Computed values

crystal & symmetry & method & remark & result \\
\hline
SiS2 & P63/mmc & r2SCAN+D3(BJ) & doubtful: the gap is so narrow that the bands may be crossed or inverted & theoretical minimum direct energy gap 0.717 eV \\
In3Ba7O2 & Cmmm & DFT-PBEsol & - & formation energy per atom -1.1 eV/atom \\